Computed values

| Compound | System | Method | Remark | Energy of the conduction valley at L relative to the band edge (undoped host) [eV] | Change on doping in the energy of the conduction valley at L relative to the band edge [eV] |
|---|---|---|---|---|---|
| SiGe (F-43m) with Ga on 6.25% of the Si sites (1.5×10²¹ cm⁻³) | ordered alloy, periodic array of neutral dopants, at the undoped r2SCAN lattice, no spin-orbit coupling | LAK on r²SCAN geometries | not checked against measurements | 0.451 | 0.017 |